HSE06 predicts that a H interstitial complexed with Y substituting for Hf in monoclinic HfO2 in P21/c has a binding energy (positive if they attract) (Fermi level at mid-gap) of 0.40 eV, a binding energy (positive if they attract) (Fermi level at the conduction band's bottom) of -0.08 eV and a binding energy (positive if they attract) (between neutral defects) of 5.37 eV.